a-SiO2 (4.1 OH/nm²), reaction O-H* + HfCp(NMe2)3 → O-Hf(C5H5)(NMe2)2* + HNMe2 (HfCp(NMe2)3 = (cyclopentadienyl)tris(dimethylamido)hafnium) at a full inhibitor layer of acetic acid (bound by AcOH + OH* → C2H3O2* + H2O; 3.4 per nm²), less one molecule per cell,, surface cell area 1.45 nm², p = 10 Pa; transition-state theory on optB88-vdW//r2SCAN+rVV10 (remark: not checked against measurements; from a constrained structure, not a true saddle; one patch of a glass that a learned potential made; the slab has a lower form; with estimated vibrations); Arrhenius E_a of the reaction from the adsorbed state at 250 °C 0.56 eV; log10(k/s⁻¹) from the adsorbed state at 250 °C 4.9; lg(k_rev/s⁻¹), T = 250 °C 1.8; log10 of the reactive sticking coefficient at 250 °C -3.7
a-Si3N4 with 4.3 NH2/nm² and 4.3 NH/nm², reaction [C5H7O2]* + Mo(MeCp)(CO)2(NO) → [C5H7O2]Mo(MeCp)(CO)(NO)* + CO (Mo(MeCp)(CO)2(NO) = dicarbonyl(methylcyclopentadienyl)(nitrosyl)molybdenum) at a full inhibitor layer of acetylacetone (enol) (bound by Hacac + NH2* → C5H7O2* + NH3; 3.4 per nm²), less one molecule per cell,, surface cell area 1.16 nm², p = 10 Pa; transition-state theory on HSE06-D3(BJ)//r2SCAN+rVV10 (remark: not checked against measurements; an unconfirmed saddle; its edge-sharing tetrahedra may be unusually reactive; one patch of a glass that a learned potential made; the slab has a lower form; with estimated vibrations); Arrhenius E_a of the reaction from the adsorbed state at 250 °C 1.91 eV; log10(k/s⁻¹) from the adsorbed state at 250 °C -5.3; lg(k_rev/s⁻¹), T = 250 °C 4.0; log10 of the reactive sticking coefficient at 250 °C -16.2